With DFT (r2SCAN), we obtain for α-PbO2-type magnesium difluoride (temperature: 600 K) a lattice thermal conductivity (k_L) of 6.8 W m⁻¹ K⁻¹, an isotopically pure lattice thermal conductivity of 6.9 W m⁻¹ K⁻¹, a lattice thermal conductivity of a polycrystal with 100 nm grains of 6.0 W m⁻¹ K⁻¹, a lattice thermal diffusivity α_L of 1.9 mm²/s, a constant-volume volumetric heat capacity ρc_v of 3.66 MJ/(m³ K) and a heat-capacity-weighted anharmonic linewidth (% of frequency) of 2.9.
Calculations on orthorhombic NdCrS₃ (neodymium chromium sulfide) (Pnma) (temperature: 300 K) with DFT (r2SCAN) yield a lattice thermal conductivity (k_L) of 4.9 W m⁻¹ K⁻¹, an isotopically pure lattice thermal conductivity of 5.0 W m⁻¹ K⁻¹, a lattice thermal conductivity of a polycrystal with 100 nm grains of 3.3 W m⁻¹ K⁻¹, a lattice thermal diffusivity α_L of 2.5 mm²/s, a constant-volume volumetric heat capacity ρc_v of 1.95 MJ/(m³ K) and a heat-capacity-weighted anharmonic linewidth (% of frequency) of 1.0.
With r²SCAN+U, we obtain for orthoferrite YFO (temperature: 600 K) a lattice thermal conductivity (κ_l) along [100] of 3.0 W m⁻¹ K⁻¹, a lattice thermal conductivity κ_l in the b direction of 3.0 W m⁻¹ K⁻¹ and a c-axis lattice thermal conductivity of 3.1 W m⁻¹ K⁻¹.
Calculations on monoclinic VZrO₄F (C2/m) (temperature: 300 K) with DFT (r2SCAN) yield a lattice thermal conductivity (k_L) of 2.8 W m⁻¹ K⁻¹, an isotopically pure lattice thermal conductivity of 2.8 W m⁻¹ K⁻¹, a lattice thermal conductivity of a polycrystal with 100 nm grains of 2.5 W m⁻¹ K⁻¹, a lattice thermal diffusivity α_L of 1.2 mm²/s, a constant-volume volumetric heat capacity ρc_v of 2.31 MJ/(m³ K) and a heat-capacity-weighted anharmonic linewidth (% of frequency) of 4.9.
With DFT (r2SCAN), we obtain for Heusler FeCo₂Ge (temperature: 600 K) (remark: metallic, and in good metals electrons carry most of the heat; the lattice part leaves out scattering by electrons, so may be too high) a lattice thermal conductivity (k_L) of 13 W m⁻¹ K⁻¹, an isotopically pure lattice thermal conductivity of 13 W m⁻¹ K⁻¹, a lattice thermal conductivity of a polycrystal with 100 nm grains of 11 W m⁻¹ K⁻¹, a lattice thermal diffusivity α_L of 3.7 mm²/s, a constant-volume volumetric heat capacity ρc_v of 3.49 MJ/(m³ K) and a heat-capacity-weighted anharmonic linewidth (% of frequency) of 1.1.
Calculations on monoclinic MgMnMo₂N₄ (magnesium manganese molybdenum nitride) (P2/c) (temperature: 300 K) with DFT (r2SCAN) yield a lattice thermal conductivity (κ_l) along [100] of 10 W m⁻¹ K⁻¹, a lattice thermal conductivity κ_l in the b direction of 36 W m⁻¹ K⁻¹ and a c-axis lattice thermal conductivity of 34 W m⁻¹ K⁻¹.
With r²SCAN+U, we obtain for tetragonal CuCoFeF₆ (copper cobalt iron fluoride) (P4₂nm) (temperature: 300 K) a lattice thermal conductivity (κ_l) along [100] of 3.0 W m⁻¹ K⁻¹, a lattice thermal conductivity κ_l in the b direction of 3.0 W m⁻¹ K⁻¹ and a c-axis lattice thermal conductivity of 2.8 W m⁻¹ K⁻¹.
Calculations on orthorhombic K₂SmMoO₈P (Ibca) (temperature: 300 K) with DFT (r2SCAN) yield a lattice thermal conductivity (κ_l) along [100] of 0.68 W m⁻¹ K⁻¹, a lattice thermal conductivity κ_l in the b direction of 0.66 W m⁻¹ K⁻¹ and a c-axis lattice thermal conductivity of 0.69 W m⁻¹ K⁻¹.
With r²SCAN+rVV10, we obtain for tetragonal HgLiPO₄ (P4̄2₁m) (temperature: 300 K) a lattice thermal conductivity (κ_l) along [100] of 5.6 W m⁻¹ K⁻¹, a lattice thermal conductivity κ_l in the b direction of 5.6 W m⁻¹ K⁻¹ and a c-axis lattice thermal conductivity of 1.9 W m⁻¹ K⁻¹.
Calculations on MgZnNiF6 (P-31c) (at 600 K) with r²SCAN+U yield a lattice thermal conductivity (κ_l) along [100] of 3.5 W m⁻¹ K⁻¹, a lattice thermal conductivity κ_l in the b direction of 3.5 W m⁻¹ K⁻¹ and a c-axis lattice thermal conductivity of 3.1 W m⁻¹ K⁻¹.
With r²SCAN+rVV10, we obtain for hexagonal InAl₃Te₄ (indium aluminum telluride) (P6₃mc) (temperature: 300 K) a lattice thermal conductivity (κ_l) along [100] of 14 W m⁻¹ K⁻¹, a lattice thermal conductivity κ_l in the b direction of 14 W m⁻¹ K⁻¹ and a c-axis lattice thermal conductivity of 0.49 W m⁻¹ K⁻¹.
With r²SCAN+rVV10, we obtain for orthorhombic Ca₃BiAs (calcium bismuth arsenide) (Pmmn) (temperature: 300 K) a lattice thermal conductivity (κ_l) along [100] of 1.0 W m⁻¹ K⁻¹, a lattice thermal conductivity κ_l in the b direction of 1.0 W m⁻¹ K⁻¹ and a c-axis lattice thermal conductivity of 0.67 W m⁻¹ K⁻¹.
Experimentally, CuAlO2 (R-3m) has a thermal conductivity of 3.5 W/(m K) (delafossite, 298 K). Calculations on delafossite copper aluminum dioxide (R3̄m) (temperature: 300 K) with DFT (r2SCAN) yield a lattice thermal conductivity (k_L) of 63 W m⁻¹ K⁻¹, an isotopically pure lattice thermal conductivity of 64 W m⁻¹ K⁻¹, a lattice thermal conductivity of a polycrystal with 100 nm grains of 31 W m⁻¹ K⁻¹, a lattice thermal diffusivity α_L of 21 mm²/s, a constant-volume volumetric heat capacity ρc_v of 2.95 MJ/(m³ K) and a heat-capacity-weighted anharmonic linewidth (% of frequency) of 1.6.
With r²SCAN+U, we obtain for Ca2MgFe(CO3)4 (P-1) (at 600 K) a lattice thermal conductivity (k_L) of 2.3 W m⁻¹ K⁻¹, an isotopically pure lattice thermal conductivity of 2.3 W m⁻¹ K⁻¹, a lattice thermal conductivity of a polycrystal with 100 nm grains of 2.1 W m⁻¹ K⁻¹, a lattice thermal diffusivity α_L of 0.72 mm²/s, a constant-volume volumetric heat capacity ρc_v of 3.17 MJ/(m³ K) and a heat-capacity-weighted anharmonic linewidth (% of frequency) of 5.4.
With DFT (r2SCAN), we obtain for RbTmO2 (R-3m) (at 300 K) a lattice thermal conductivity (k_L) of 9.3 W m⁻¹ K⁻¹, an isotopically pure lattice thermal conductivity of 9.3 W m⁻¹ K⁻¹, a lattice thermal conductivity of a polycrystal with 100 nm grains of 6.9 W m⁻¹ K⁻¹, a lattice thermal diffusivity α_L of 4.2 mm²/s, a constant-volume volumetric heat capacity ρc_v of 2.20 MJ/(m³ K) and a heat-capacity-weighted anharmonic linewidth (% of frequency) of 1.7.
With DFT (r2SCAN), we obtain for triclinic IrP₃O₉ (P1̄) (temperature: 300 K) a lattice thermal conductivity (k_L) of 6.1 W m⁻¹ K⁻¹, an isotopically pure lattice thermal conductivity of 6.1 W m⁻¹ K⁻¹, a lattice thermal conductivity of a polycrystal with 100 nm grains of 3.8 W m⁻¹ K⁻¹, a lattice thermal diffusivity α_L of 3.3 mm²/s, a constant-volume volumetric heat capacity ρc_v of 1.82 MJ/(m³ K) and a heat-capacity-weighted anharmonic linewidth (% of frequency) of 1.4.